Calculated properties

## gaseous BF3(SMe2), name: (dimethyl sulfide)trifluoroboron
G0W0@ωB97X-D3(BJ)//ωB97X-D3(BJ) results
binding energy of the occupied level numbered 13 from the HOMO, degenerate sets counted once: 19.3 eV

## GaN capped with SiO2 on its polar surfaces, Si atom (bonded to 3 O at 1.63 to 1.65 Å and 1 Si at 2.36 Å; 1.5 Å from the defect's centre; 4.3 Å into the amorphous SiO2 from the interface at the N face (000-1) of GaN) at an O vacancy (charge 0; 4.1 Å into the amorphous SiO2 from the interface at the N face (000-1) of GaN) in a stack
HSE06 ΔSCF results
remark: atoms' shifts narrowly missed their lab check; one small model of the interface; the frozen core made Si's shifts 12% too large in test molecules
Si 2p XPS peak shift toward higher binding energy from the average position inside the amorphous SiO2 before the defect is introduced: -0.83 eV

## diamond cubic Si in Fd-3m, Te on Si's site next to Te on Si's site, net spin 1 μB at charge +1 and 0 μB at charge 0
HISS results
remark: depends on the cell's size; such barriers missed their lab check, and real ones can be far lower
classical electron capture barrier at charge +1 from the configuration coordinate diagram: 0.14 eV
activation barrier for capture of an electron at charge +1, Marcus model: 0.08 eV

## interstitial oxygen in amorphous indium gallium oxide (In:Ga = 1:1), site hosting a peroxo group at defect charge 0, one O neighboring Ga at 1.90 Å and In at 2.18 and 2.53 Å, its partner In at 2.13 and 2.43 Å, Fermi level at the bottom of the conduction band, with respect to 1/2 O2
DD-PBE0 results
remark: a learned potential made the glass; not checked against measurements, and a related check on crystals missed; one site in one model
E^f (q = -2): -1.93 eV